DFT results

compound	system	method	Sb 5s component of the MO hosting the attached electron after geometry relaxation of the anion [%]	O 2p component of the MO hosting the attached electron after geometry relaxation of the anion [%]	F 2p component of the MO hosting the attached electron after geometry relaxation of the anion [%]	Sb 5p component of the MO hosting the attached electron after geometry relaxation of the anion [%]	excess-electron MO fraction outside the free atoms' occupied AO shells (optimized anion) [%]	root-mean-square radius of the excess electron's orbital at the optimized anion geometry [Å]
gaseous SbOF3	name: trifluorooxoantimony	ωB97M-V//ωB97X-D3(BJ)	29	25	24	16	4	1.8